Crystal & Space group & System & Functional & Remark & Result \\
\hline
Lu2PtNiSb2 & R3m & - & MACE-MPA-0 (machine-learned potential) & - & V/N 21.8 Å^3/atom \\
RuFe2Pd & P4/mmm & (110)-oriented surface, 4.2 Å film & PBEsol & not the ground state & E_surf 2.15 J m-2 \\
TiWAlSn3 & Cc & - & revTPSS & doubtful: it includes the strain energy of another functional's geometry & formation energy per atom -0.09 eV/atom \\
Pt2Mo-type VNi2 & - & (010)-oriented surface, 5.3 Å film & LDA & - & electron work function 4.44 eV \\
LuNbS6 & Pm & freestanding sheet, 2 layers & PBE+D3(BJ) & - & cleaving energy 0.50 J m-2 \\
SrAs & P-62m & (10-10) surface, 7.1 Å film & PBE & doubtful: it includes the strain energy of another functional's geometry & E_surf 0.92 J m-2 \\
ScPtBi & F-43m & - & PBEsol & - & highest phonon frequency at q = 0 for the cell used in the calculation 226.1 cm^-1 \\
silver sulfobromide & R3 & substitutional As impurity at the S site, 1 in 7 & r2SCAN & - & ΔE_sub 1.56 eV \\
In2AlP3 & P3m1 & neutral In self-interstitial, 24-atom cell, from the pure elements & LDA & doubtful: it includes the strain energy of another functional's geometry & energy of formation 3.38 eV \\
NiCoSi4 & R-3m & (11-20)-oriented surface, 5.7 Å film & PBE & - & density of electronic states g(E) within roughly 0.2 eV on either side of the Fermi level 0.603 states/eV per atom \\
BaPI & Cc & (010)-oriented surface, 7.6 Å film & revPBE+D3(BJ) & doubtful: the cells may differ in a second way, such as a distortion that only some of them made, so their differences needn't come from the stated change & ionization potential 4.26 eV \\
Sc2AlN3 & I4/mmm & (110)-oriented surface, 6.6 Å film & rev-vdW-DF2 & - & conduction band minimum below the vacuum level 3.03 eV \\
CoPtCu & P3m1 & - & PBEsol & - & unit-cell parameter a 2.639 Å; lattice parameter c 6.266 Å \\
CoNiAl2O6 & R3 & - & PBEsol & - & ρ 5.146 g cm⁻³; nearest-neighbor distance averaged over all atoms 1.869 Å; unit-cell parameter a 4.814 Å; lattice parameter c 12.91 Å; mean interatomic distance between cobalt and its 6 nearest neighbouring atoms 1.900 Å; mean interatomic distance between nickel and its 6 nearest neighbouring atoms 1.955 Å \\
PdNiSi2 & Pmc21 & (010)-oriented surface, 17.5 Å film & LDA & doubtful: it includes the strain energy of another functional's geometry & E_surf 2.27 J m-2 \\
Bi3Sb3Se4Te5 & Cm & sheet, 1 layer & HSE06@PBE & doubtful & ionization potential 5.30 eV \\
1T-platinum(IV) selenide & - & freestanding sheet, 1 layer & r2SCAN & - & conduction band minimum below the vacuum level 4.40 eV \\
In2GaN3 & P3m1 & Sn substituting for Ga (site 1 of 2), 1 in 6 & PET-OMat-S+D3(BJ) (machine-learned potential) & - & ΔE_sub 0.99 eV \\
Tl3NbS2Se2 & Fmm2 & - & PBE & - & unit-cell parameter a 10.82 Å; unit cell dimension b 11.59 Å; lattice parameter c 7.970 Å; ρ 6.170 g cm⁻³; nearest-neighbor distance averaged over all atoms 2.646 Å; mean interatomic distance between niobium and its 4 nearest neighbouring atoms 2.355 Å \\
YSc2Al2N5 & C2/m & neutral H interstitial, 30-atom cell & PBE & doubtful & net spin magnetization integrated over the cell 0.990 μB \\
IrSbS & Pmn21 & (100)-oriented surface, 9.6 Å film & LDA & - & electron work function 5.29 eV \\
TiWGe2Si2 & F222 & (110) surface, 4.1 Å film & PBEsol & - & nearest-neighbor distance averaged over all atoms 2.469 Å; film thickness t from the outermost nuclear positions 3.352 Å; shortest interatomic contact 2.426 Å \\
manganous oxide & R-3m & neutral missing O atom, 28-atom cell, O-rich & PBE & - & energy of formation 4.06 eV \\
HfSi7C8 & Pm & neutral missing Si atom (site 2 of 7), 32-atom cell, from the pure elements & r2SCAN+rVV10 & doubtful: it includes the strain energy of another functional's geometry & energy of formation 5.55 eV \\
Y2ScInN4 & Cm & - & PBE & - & bulk modulus B 158 GPa \\
In3Ga2P2As3 & R3m & neutral missing Ga atom (next to 1 As and 3 P), 30-atom cell, from the pure elements & r2SCAN & doubtful & energy of formation 3.53 eV \\
Al3Zn & Pm-3m & (111) surface, 9.3 Å film & PBEsol & doubtful & density of electronic states g(E) within roughly 0.2 eV on either side of the Fermi level 0.399 states/eV per atom \\
Na2CoSnO4 & C2/m & Sb substituting for Co, 1 in 4 & r2SCAN & doubtful: it includes the strain energy of another functional's geometry & ΔE_sub 2.83 eV \\
ordered Si0.5Ge0.5 & R3m & neutral Ge-on-Si antisite (next to 1 Ge and 3 Si), under +0.5% of biaxial strain in the (0001) plane ({111} on the underlying cubic axes), 32-atom cell & PBEsol & - & average outward displacement of the defect's nearest neighbors 0.037 Å; maximum host-atom displacement 0.038 Å \\
wurtzite beryllium monoxide & - & neutral missing Be atom, 36-atom cell & PBEsol & - & average outward displacement of the defect's nearest neighbors 0.167 Å; maximum host-atom displacement 0.173 Å \\
Al3NPAs & P3m1 & (11-20)-oriented surface, 5.5 Å film & PBE & - & conduction band minimum below the vacuum level 4.44 eV \\
zinc-blende Sn0.5Ge0.5 & - & - & LDA (VWN) & - & density of electronic states g(E) within roughly 0.4 eV on either side of the Fermi level 0.073 states/eV per atom \\